Simulation summary

* BaZn (Pm-3m, No. 221): DFT-r2SCAN V/N 34.0 A^3/atom
* HoMoB4 (Pbam, No. 55): DFT-r2SCAN crystal density 8.04 g/cm³, energy above the convex hull of competing phases -43 meV/atom
* BaSi4O9 (P-6c2): diffusion Monte Carlo on cohesion (with LDA's fixed nodes, against r2SCAN) ΔE_coh (DMC − DFT) 0.02 eV per atom
* Nd3Th8 (R-3m, No. 166), (01-18) surface plane: DFT-r2SCAN surface energy per unit area 1.05 J/m²
* Re2C (P63/mmc, No. 194): DFT-r2SCAN total magnetic moment per atom 0.00 Bohr magnetons per atom
* ordered Zr0.75Ti0.25N (R-3m, No. 166): DFT-r2SCAN compression modulus 266 GPa
* monoclinic thorium dicarbide: DFT-r2SCAN total magnetic moment per atom 0.00 Bohr magnetons per atom
* Ni5(SeO3)4Br2 (P-1, No. 2): PBEsol+DMFT at 600 K DMFT fractional weight of one magnetic ion species in the states at the poorer gap edge 43 %
* Ni2GaAs (P21/c): DFT-r2SCAN total magnetic moment per atom 0.00 Bohr magnetons per atom
* TbPt2Sn (P63/mmc, No. 194): DFT-r2SCAN (remark: 4f levels left out) calculated band-gap energy 0.00 eV
* Fe4(PO4)3 (Cc, No. 9): r2SCAN+U compression modulus 122 GPa
* karrooite (MgTi2O5) (Cmcm): DFT-r2SCAN crystal density 3.66 g/cm³, energy above the convex hull of competing phases -2 meV/atom, cohesive energy 6.44 eV per atom; vs lab value: density = 3.66 g/cm³
* bismuth oxytelluride (I4/mmm, No. 139): DFT-r2SCAN crystal density 9.43 g/cm³, energy above the convex hull of competing phases -7 meV/atom, cohesive energy 3.46 eV per atom
* PON9 (P21/c, No. 14), (101) surface plane: r2SCAN+rVV10 surface energy per unit area 0.15 J/m²
* sodium indium tungstate (P2/c, No. 13): DFT-HSE06 calculated smallest direct band-gap energy E_g,dir 4.82 eV
* NdPt2In7 (I4/mmm), (118) surface: r2SCAN+rVV10 workfunction 4.04 eV
* Hg2Zn2TeS3 (C2, No. 5): r2SCAN+rVV10 compression modulus 63 GPa
* KTl2ScF6 (Fm-3m, No. 225): DFT-HSE06 calculated band-gap energy 5.99 eV
* Co3Os (P-6m2, No. 187): DFT-r2SCAN formation enthalpy 0.17 eV per atom
* CS2O3F2 (P3121, No. 152), (11-22) surface plane: r2SCAN+D4 surface energy per unit area 0.14 J/m²
* MgTi5N6 (C2/m, No. 12): DFT-r2SCAN compression modulus 275 GPa
* Mn4Co3 (I4/mmm, No. 139), double counting: fixed, bands: pbesol, kelvin: 600: PBEsol+DMFT at 600 K with a fixed double counting magnetic-ion PDOS normalized to the total DOS at the poorer DMFT gap edge (0 when the gap is absent or determined by a wide band) 0.00 %
* L21 Co2MnGa: DFT-r2SCAN crystal density 8.80 g/cm³, energy above the convex hull of competing phases 1 meV/atom, cohesive energy 4.10 eV per atom, electronic density of states at the Fermi level N(E_F) 0.60 per eV per atom
* monazite-type lanthanum arsenate, (010) surface plane: DFT-r2SCAN surface energy per unit area 0.63 J/m²